Computed values

Within r²SCAN, the (11-22) surface of 6H-BaTcO3 (space group P63/mmc) is found to have a surface formation energy of 1.44 J/m².